Computed values

| crystal | system | theory | remark | segregation energy from an interstitial site in bulk Al3Sc (negative if bound) [eV] |
|---|---|---|---|---|
| interstitial O at the Σ3 (112)[1-10] symmetric tilt grain boundary in L12 Al3Sc | most stable interstitial site, one solute atom per 1.64 nm² | r2SCAN | not checked against measurements | -1.22 |